Relaxed structures from a DFT study of O at the coincidence interface of Ru(0001) with β-Si3N4(0001)

They can include metastable forms and reference structures, such as a clean host or a free molecule. Learned potentials proposed many of the starting structures, and made any amorphous part.

A slab (N96ORu150Si72), relaxed in r2SCAN with the first 67 atoms held:
319
Lattice="13.5215 0 0 -6.7608 11.71 0 0 0 35.77" pbc="T T F"
N 11.282 1.07 15.294
N 2.063 1.39 15.295
N 6.953 1.432 15.294
N 4.525 4.998 15.295
N 0.169 5.326 15.295
N 8.827 5.316 15.28
N -2.257 8.893 15.28
N 2.044 9.211 15.294
N 6.948 9.215 15.28
Si 5.221 1.648 15.429
Si -1.186 2.462 15.429
Si 9.543 3.704 15.356
Si -1.563 5.524 15.421
Si 5.563 6.399 15.421
Si 2.723 7.604 15.429
Si 5.194 9.401 15.356
Si -1.219 10.318 15.356
Si -4.003 11.5 15.421
N 4.496 0.027 15.486
N -2.228 3.9 15.486
N 4.488 7.787 15.486
N 9.013 0.001 16.692
Si 10.805 0.17 16.692
Si 7.971 1.469 16.692
N 8.974 2.833 16.679
N 2.252 3.904 16.69
Si 8.375 6.158 16.708
N -4.508 7.808 16.66
Si -2.761 8.08 16.708
Si 7.904 9.185 16.708
Si 1.502 10.075 16.692
N -0.181 10.261 16.679
N 4.724 10.329 16.679
Si 1.597 2.174 16.758
N -0.166 2.264 16.848
N 4.882 2.631 16.848
Si 4.079 4.202 16.758
Si 1.082 5.337 16.758
N 2.041 6.818 16.848
N -2.109 6.414 16.856
N 6.606 6.427 16.856
N -4.501 10.583 16.856
Ru -3.128 5.488 18.645
Ru 6.313 7.772 18.645
Ru -3.189 10.163 18.645
Ru 2.24 0.791 18.666
Ru -0.457 0.888 18.69
Ru 6.22 3.066 18.69
Ru 9.002 3.11 18.708
Ru 4.955 5.45 18.666
Ru 7.588 5.405 18.734
Ru -0.438 5.472 18.666
Ru -1.716 7.775 18.734
Ru 0.995 7.76 18.69
Ru -0.434 10.147 18.708
Ru -5.877 10.243 18.734
Ru 4.95 10.166 18.708
Ru 4.944 0.763 18.763
Ru 3.578 3.05 18.85
Ru -1.814 3.144 18.763
Ru 0.849 3.183 18.85
Ru 2.329 5.48 18.85
Ru -4.508 7.808 18.815
Ru 3.627 7.806 18.763
Ru 7.614 0.785 18.866
Ru 10.392 0.82 18.866
Ru 2.272 10.108 18.866
O -1.157 8.959 5.818
N 4.528 0.027 6.484
N -2.252 3.9 6.498
N 4.511 7.799 6.498
N 11.251 1.062 6.699
N 2.058 1.412 6.717
N 6.981 1.413 6.701
N 4.489 4.957 6.703
N 0.225 5.292 6.704
N 8.816 5.337 6.7
N -2.477 8.988 6.727
N 2.086 9.249 6.706
N 6.976 9.211 6.7
Si -1.331 10.256 6.804
Si 2.844 0.033 6.944
Si 5.396 1.465 6.937
Si 12.083 2.408 6.942
Si 9.572 3.943 6.934
Si -1.357 5.341 6.929
Si 5.314 6.309 6.941
Si 2.813 7.845 6.939
Si 5.392 9.251 6.935
Si 10.761 0.184 8.049
Si 1.538 10.098 8.05
Si 7.981 1.42 8.052
Si 1.544 2.285 8.056
N 9.062 2.849 8.142
N 2.256 3.895 8.088
Si 4.002 4.085 8.058
Si 1.227 5.318 8.055
Si 8.284 6.187 8.051
N -2.041 6.358 8.13
N 8.996 7.796 8.095
Si -2.794 7.96 8.104
Si 7.976 9.235 8.05
N 4.703 10.247 8.141
N -0.242 10.302 8.131
N 2.252 11.708 8.084
N 4.706 2.445 8.155
N -0.235 2.514 8.152
N 6.516 6.413 8.151
N 2.299 6.75 8.151
N -4.439 10.64 8.152
N -2.251 3.911 9.545
N 4.506 0.003 9.55
N 11.293 1.004 9.569
N 1.978 1.422 9.578
N 7.006 1.474 9.569
Si 5.249 1.622 9.621
Si -1.218 2.45 9.619
Si 9.493 3.735 9.607
N 4.53 4.906 9.577
N 8.738 5.329 9.566
N 0.25 5.378 9.573
Si -1.501 5.527 9.618
Si 5.535 6.352 9.622
Si 2.73 7.638 9.62
N 4.507 7.807 9.552
N -2.237 8.806 9.565
N 1.979 9.231 9.57
N 7.007 9.287 9.566
Si 5.248 9.43 9.607
Si -1.222 10.26 9.581
Si -4.025 11.54 9.62
Si 10.767 0.185 11.005
Si 7.976 1.427 11.005
Si 1.533 2.29 11.013
N -0.23 2.47 11.048
N 4.737 2.473 11.049
N 9.015 2.866 11.027
N 2.252 3.902 11.025
Si 4.007 4.086 11.014
Si 1.219 5.331 11.013
Si 8.291 6.196 11.001
N -2.02 6.378 11.041
N 6.53 6.371 11.046
N 2.252 6.769 11.048
N 9.013 7.806 11.01
Si -2.756 7.99 11.009
Si 7.979 9.237 11.002
Si 1.528 10.096 11.002
N -0.236 10.272 11.016
N 4.735 10.279 11.027
N -4.507 10.672 11.048
N 2.251 11.709 11.02
N 11.288 1.031 12.45
N 6.984 1.457 12.45
N 8.771 5.326 12.441
N -2.239 8.839 12.443
N 2.003 9.224 12.449
N 6.986 9.258 12.442
N 4.503 0.004 12.497
N 2.008 1.421 12.459
Si 5.223 1.619 12.5
Si -1.212 2.474 12.499
Si 9.513 3.719 12.467
N -2.251 3.907 12.494
N 4.524 4.935 12.458
N 0.224 5.357 12.457
Si -1.534 5.519 12.495
Si 5.544 6.377 12.497
Si 2.745 7.62 12.499
N 4.505 7.804 12.497
Si 5.223 9.419 12.467
Si -1.217 10.286 12.461
Si -4.013 11.526 12.497
N 9.013 0 13.917
Si 10.775 0.182 13.882
Si 7.975 1.437 13.882
Si 1.537 2.287 13.895
N -0.22 2.465 13.942
N 4.735 2.485 13.943
N 9.019 2.867 13.894
N 2.252 3.905 13.923
Si 4.011 4.094 13.895
Si 1.209 5.333 13.895
Si 8.296 6.196 13.873
N -2.031 6.381 13.938
N 6.538 6.376 13.939
N 2.241 6.765 13.943
N -4.508 7.808 13.896
Si -2.754 7.993 13.874
Si 7.976 9.235 13.873
Si 1.526 10.094 13.881
N -0.234 10.283 13.891
N 4.732 10.273 13.894
N -4.511 10.666 13.94
Ru 0.914 1.537 20.807
Ru 3.59 1.501 20.829
Ru 6.286 1.564 20.815
Ru 11.734 1.575 20.816
Ru -0.495 3.941 20.829
Ru 4.968 3.924 20.808
Ru 7.649 3.886 20.795
Ru 10.34 3.919 20.769
Ru 0.873 6.241 20.806
Ru 9.008 6.202 20.791
Ru 3.661 6.26 20.828
Ru -3.117 8.602 20.791
Ru -0.434 8.583 20.795
Ru 2.259 8.562 20.817
Ru 4.985 8.599 20.769
Ru 7.627 8.609 20.791
Ru -1.806 10.895 20.767
Ru 6.304 10.944 20.794
Ru 8.991 1.579 20.888
Ru 2.252 3.901 20.854
Ru -1.828 6.234 20.871
Ru 6.312 6.27 20.871
Ru -4.489 10.911 20.87
Ru 0.894 10.897 20.888
Ru 3.634 10.935 20.889
Ru 2.248 0.772 22.945
Ru 0.883 3.116 22.949
Ru 3.618 3.109 22.948
Ru -0.456 5.47 22.944
Ru 2.256 5.481 22.948
Ru 4.964 5.463 22.944
Ru 7.665 5.459 22.939
Ru 10.348 5.458 22.947
Ru -1.802 7.809 22.941
Ru 6.312 7.822 22.947
Ru -3.144 10.138 22.947
Ru 7.656 10.147 22.94
Ru 4.962 0.762 22.965
Ru 7.645 0.775 22.958
Ru 10.369 0.794 22.958
Ru 13.066 0.782 22.954
Ru 6.306 3.116 22.953
Ru 9.012 3.143 22.954
Ru 11.701 3.126 22.964
Ru 0.906 7.807 22.953
Ru 3.616 7.817 22.965
Ru 9.013 7.805 22.959
Ru -0.471 10.136 22.954
Ru 2.265 10.138 22.957
Ru 4.976 10.138 22.955
Ru 0.903 1.558 25.111
Ru 3.602 1.557 25.109
Ru 6.306 1.56 25.115
Ru 9.012 1.558 25.114
Ru 11.722 1.557 25.116
Ru -0.45 3.901 25.109
Ru 2.253 3.899 25.088
Ru 4.954 3.9 25.111
Ru 7.659 3.901 25.107
Ru 10.362 3.903 25.112
Ru -1.807 6.241 25.115
Ru 0.899 6.237 25.111
Ru 3.606 6.238 25.11
Ru 6.31 6.243 25.114
Ru 9.011 6.24 25.103
Ru -3.154 8.581 25.102
Ru -0.453 8.58 25.107
Ru 2.251 8.577 25.114
Ru 4.961 8.585 25.113
Ru 7.662 8.585 25.102
Ru -4.507 10.921 25.116
Ru -1.805 10.919 25.113
Ru 0.901 10.922 25.115
Ru 3.605 10.925 25.116
Ru 6.312 10.925 25.109
Ru 2.253 0.775 27.237
Ru 4.956 0.773 27.25
Ru 7.661 0.774 27.24
Ru 10.365 0.774 27.241
Ru 13.073 0.774 27.248
Ru 0.9 3.117 27.241
Ru 3.604 3.115 27.241
Ru 6.308 3.118 27.248
Ru 9.011 3.118 27.241
Ru -0.452 5.457 27.237
Ru 2.253 5.458 27.24
Ru 4.957 5.458 27.236
Ru 7.662 5.46 27.24
Ru 10.363 5.46 27.242
Ru -1.806 7.801 27.24
Ru 0.899 7.798 27.249
Ru 6.311 7.801 27.242
Ru -3.157 10.139 27.242
Ru -0.452 10.139 27.241
Ru 2.253 10.141 27.242
Ru 4.959 10.143 27.241
Ru 7.662 10.139 27.24
Ru 11.717 3.118 27.251
Ru 3.607 7.799 27.251
Ru 9.013 7.8 27.253
Ru 0.9 1.558 29.289
Ru 3.605 1.553 29.288
Ru 6.31 1.556 29.288
Ru 9.013 1.554 29.288
Ru 11.719 1.553 29.288
Ru -0.452 3.895 29.288
Ru 2.254 3.896 29.281
Ru 4.954 3.894 29.288
Ru 7.662 3.896 29.287
Ru 10.364 3.898 29.288
Ru -1.803 6.238 29.293
Ru 0.904 6.237 29.288
Ru 3.605 6.238 29.288
Ru 6.308 6.237 29.293
Ru 9.013 6.238 29.29
Ru -3.156 8.58 29.29
Ru -0.453 8.58 29.288
Ru 2.251 8.577 29.288
Ru 4.96 8.581 29.288
Ru 7.661 8.58 29.29
Ru -4.509 10.924 29.294
Ru -1.805 10.919 29.288
Ru 0.901 10.922 29.288
Ru 3.603 10.923 29.289
Ru 6.31 10.92 29.287

A slab (N96ORu150Si72, net moment 1.2 μB), relaxed in r2SCAN with the first 67 atoms held:
319
Lattice="13.5215 0 0 -6.7608 11.71 0 0 0 35.77" pbc="T T F"
N 11.282 1.07 15.294
N 2.063 1.39 15.295
N 6.953 1.432 15.294
N 4.525 4.998 15.295
N 0.169 5.326 15.295
N 8.827 5.316 15.28
N -2.257 8.893 15.28
N 2.044 9.211 15.294
N 6.948 9.215 15.28
Si 5.221 1.648 15.429
Si -1.186 2.462 15.429
Si 9.543 3.704 15.356
Si -1.563 5.524 15.421
Si 5.563 6.399 15.421
Si 2.723 7.604 15.429
Si 5.194 9.401 15.356
Si -1.219 10.318 15.356
Si -4.003 11.5 15.421
N 4.496 0.027 15.486
N -2.228 3.9 15.486
N 4.488 7.787 15.486
N 9.013 0.001 16.692
Si 10.805 0.17 16.692
Si 7.971 1.469 16.692
N 8.974 2.833 16.679
N 2.252 3.904 16.69
Si 8.375 6.158 16.708
N -4.508 7.808 16.66
Si -2.761 8.08 16.708
Si 7.904 9.185 16.708
Si 1.502 10.075 16.692
N -0.181 10.261 16.679
N 4.724 10.329 16.679
Si 1.597 2.174 16.758
N -0.166 2.264 16.848
N 4.882 2.631 16.848
Si 4.079 4.202 16.758
Si 1.082 5.337 16.758
N 2.041 6.818 16.848
N -2.109 6.414 16.856
N 6.606 6.427 16.856
N -4.501 10.583 16.856
Ru -3.128 5.488 18.645
Ru 6.313 7.772 18.645
Ru -3.189 10.163 18.645
Ru 2.24 0.791 18.666
Ru -0.457 0.888 18.69
Ru 6.22 3.066 18.69
Ru 9.002 3.11 18.708
Ru 4.955 5.45 18.666
Ru 7.588 5.405 18.734
Ru -0.438 5.472 18.666
Ru -1.716 7.775 18.734
Ru 0.995 7.76 18.69
Ru -0.434 10.147 18.708
Ru -5.877 10.243 18.734
Ru 4.95 10.166 18.708
Ru 4.944 0.763 18.763
Ru 3.578 3.05 18.85
Ru -1.814 3.144 18.763
Ru 0.849 3.183 18.85
Ru 2.329 5.48 18.85
Ru -4.508 7.808 18.815
Ru 3.627 7.806 18.763
Ru 7.614 0.785 18.866
Ru 10.392 0.82 18.866
Ru 2.272 10.108 18.866
O -0.386 9.976 5.277
N 4.507 0.008 6.526
N -2.253 3.908 6.507
N 4.535 7.782 6.499
Si -1.241 10.188 6.613
N 11.257 1.069 6.709
N 2.023 1.398 6.728
N 6.971 1.452 6.715
N 4.494 4.952 6.713
N 0.214 5.3 6.717
N 8.81 5.336 6.704
N -2.308 8.909 6.745
N 6.978 9.212 6.705
N 2.175 9.259 6.743
Si 5.38 1.424 6.936
Si 12.085 2.418 6.945
Si 9.569 3.943 6.933
Si -1.37 5.36 6.938
Si 5.334 6.296 6.936
Si 2.838 7.825 6.936
Si 5.393 9.248 6.931
Si 2.852 0.038 6.953
Si 10.76 0.183 8.048
Si 7.974 1.423 8.05
Si 7.985 9.237 8.049
Si 1.522 10.107 8.037
N 9.015 0.007 8.093
Si 1.539 2.28 8.059
N 9.065 2.852 8.15
N 2.254 3.892 8.097
Si 4.005 4.071 8.057
Si 1.226 5.316 8.057
Si 8.297 6.198 8.051
N 9.004 7.803 8.095
Si -2.77 8.003 8.063
N -0.236 10.291 8.098
N 4.717 10.252 8.146
N 4.7 2.435 8.161
N -0.239 2.522 8.165
N -2.061 6.347 8.155
N 6.525 6.407 8.16
N 2.302 6.742 8.156
N -4.454 10.649 8.163
Si -1.213 10.253 9.53
N 4.509 0.002 9.571
N 11.294 1.003 9.577
N 1.979 1.421 9.59
N 7.005 1.477 9.579
Si 5.245 1.616 9.618
Si -1.221 2.45 9.623
Si 9.495 3.735 9.607
N -2.252 3.907 9.571
N 4.532 4.903 9.582
N 8.742 5.33 9.573
N 0.248 5.377 9.582
Si -1.508 5.528 9.618
Si 5.535 6.351 9.618
Si 2.728 7.646 9.613
N 4.508 7.807 9.563
N -2.233 8.808 9.572
N 1.983 9.235 9.576
N 7.008 9.28 9.573
Si 5.252 9.43 9.603
Si -4.017 11.536 9.619
Si 10.766 0.182 11.001
Si 7.975 1.427 11.001
Si 1.534 2.289 11.011
N 9.014 2.865 11.036
N 2.253 3.903 11.041
Si 4.009 4.084 11.01
Si 1.22 5.334 11.01
Si 8.293 6.198 10.997
N -4.507 7.806 11.022
Si -2.751 7.993 10.995
Si 7.982 9.236 10.997
Si 1.519 10.095 10.992
N -0.239 10.275 11.006
N 4.738 10.279 11.034
N 2.251 11.708 11.037
N -0.229 2.47 11.059
N 4.736 2.472 11.057
N -2.021 6.376 11.053
N 6.53 6.371 11.053
N 2.253 6.771 11.052
N -4.508 10.672 11.057
N 8.77 5.326 12.447
N -2.238 8.838 12.446
N 6.986 9.257 12.447
Si -1.216 10.285 12.443
N 4.503 0.004 12.515
N 11.288 1.03 12.456
N 2.009 1.421 12.467
N 6.984 1.457 12.457
Si 5.222 1.617 12.496
Si -1.213 2.474 12.498
Si 9.513 3.719 12.465
N -2.251 3.906 12.514
N 4.524 4.935 12.464
N 0.226 5.357 12.463
Si -1.534 5.52 12.493
Si 5.544 6.377 12.493
Si 2.744 7.623 12.494
N 4.505 7.805 12.512
N 2.001 9.225 12.453
Si 5.224 9.419 12.464
Si -4.011 11.525 12.494
N 9.013 0 13.934
Si 10.775 0.179 13.875
Si 7.977 1.438 13.875
Si 1.535 2.288 13.889
N 9.02 2.867 13.903
N 2.252 3.905 13.941
Si 4.012 4.091 13.888
Si 1.212 5.335 13.888
Si 8.295 6.198 13.866
N -2.03 6.381 13.948
N 6.538 6.376 13.948
N -4.508 7.808 13.91
Si -2.752 7.992 13.864
Si 7.978 9.236 13.866
Si 1.521 10.093 13.872
N -0.237 10.283 13.895
N 4.732 10.272 13.902
N -4.511 10.667 13.95
N -0.22 2.464 13.952
N 4.736 2.484 13.952
N 2.241 6.766 13.951
Ru 0.914 1.539 20.807
Ru 3.59 1.503 20.829
Ru 6.285 1.566 20.815
Ru 11.734 1.577 20.816
Ru -0.495 3.943 20.828
Ru 4.968 3.926 20.807
Ru 7.649 3.888 20.797
Ru 10.339 3.92 20.769
Ru 0.873 6.242 20.806
Ru 9.009 6.203 20.791
Ru 3.66 6.261 20.828
Ru -3.118 8.604 20.791
Ru -0.434 8.585 20.797
Ru 2.259 8.562 20.817
Ru 4.985 8.601 20.77
Ru 7.626 8.61 20.791
Ru -1.806 10.896 20.768
Ru 6.304 10.946 20.795
Ru 8.99 1.581 20.888
Ru 2.252 3.902 20.856
Ru -1.829 6.235 20.871
Ru 6.312 6.272 20.871
Ru -4.489 10.912 20.869
Ru 0.894 10.898 20.888
Ru 3.634 10.937 20.889
Ru 2.248 0.775 22.945
Ru 0.883 3.119 22.949
Ru 3.618 3.112 22.948
Ru -0.457 5.473 22.944
Ru 2.256 5.484 22.947
Ru 4.964 5.467 22.944
Ru 7.664 5.463 22.939
Ru 10.348 5.461 22.947
Ru -1.802 7.812 22.94
Ru 6.312 7.826 22.947
Ru -3.144 10.141 22.947
Ru 7.656 10.15 22.94
Ru 4.961 0.765 22.965
Ru 7.645 0.777 22.958
Ru 10.368 0.798 22.958
Ru 13.065 0.785 22.955
Ru 6.306 3.119 22.954
Ru 9.012 3.146 22.954
Ru 11.701 3.13 22.965
Ru -4.509 7.808 22.959
Ru 0.906 7.81 22.954
Ru 3.616 7.82 22.965
Ru -0.471 10.139 22.954
Ru 2.265 10.142 22.958
Ru 4.976 10.141 22.954
Ru 0.903 1.563 25.111
Ru 3.601 1.561 25.11
Ru 6.306 1.565 25.115
Ru 9.011 1.562 25.114
Ru 11.721 1.562 25.116
Ru -0.451 3.905 25.11
Ru 2.252 3.903 25.088
Ru 4.954 3.905 25.111
Ru 7.659 3.906 25.107
Ru 10.361 3.907 25.112
Ru -1.807 6.246 25.116
Ru 0.899 6.242 25.112
Ru 3.605 6.242 25.11
Ru 6.31 6.248 25.115
Ru 9.01 6.245 25.104
Ru -3.155 8.586 25.102
Ru -0.453 8.585 25.107
Ru 2.25 8.582 25.115
Ru 4.961 8.589 25.113
Ru 7.661 8.589 25.103
Ru -4.507 10.926 25.117
Ru -1.806 10.924 25.113
Ru 0.901 10.927 25.116
Ru 3.605 10.93 25.116
Ru 6.311 10.93 25.109
Ru -0.449 0.78 27.248
Ru 2.252 0.78 27.237
Ru 7.661 0.779 27.241
Ru 10.364 0.779 27.241
Ru 0.899 3.122 27.241
Ru 3.604 3.121 27.241
Ru 6.307 3.123 27.248
Ru 9.011 3.123 27.241
Ru -0.453 5.463 27.237
Ru 2.252 5.464 27.24
Ru 4.956 5.464 27.236
Ru 7.662 5.465 27.24
Ru 10.362 5.466 27.242
Ru -1.807 7.806 27.24
Ru 0.898 7.803 27.249
Ru 6.311 7.807 27.243
Ru -3.157 10.144 27.243
Ru -0.452 10.145 27.241
Ru 2.252 10.147 27.242
Ru 4.958 10.149 27.242
Ru 7.661 10.145 27.24
Ru 4.955 0.778 27.25
Ru 11.716 3.123 27.251
Ru 3.606 7.805 27.251
Ru 9.013 7.805 27.253
Ru 0.899 1.564 29.289
Ru 3.604 1.559 29.288
Ru 6.309 1.562 29.288
Ru 9.012 1.56 29.289
Ru 11.718 1.559 29.288
Ru -0.453 3.901 29.288
Ru 2.253 3.902 29.281
Ru 4.953 3.9 29.288
Ru 7.661 3.902 29.287
Ru 10.363 3.904 29.288
Ru -1.804 6.244 29.294
Ru 0.903 6.243 29.288
Ru 3.604 6.244 29.288
Ru 6.307 6.244 29.293
Ru 9.012 6.244 29.29
Ru -3.157 8.586 29.291
Ru -0.454 8.587 29.288
Ru 2.25 8.583 29.288
Ru 4.959 8.587 29.289
Ru 7.66 8.586 29.29
Ru -4.509 10.93 29.294
Ru -1.806 10.926 29.288
Ru 0.901 10.929 29.288
Ru 3.603 10.929 29.289
Ru 6.31 10.926 29.287
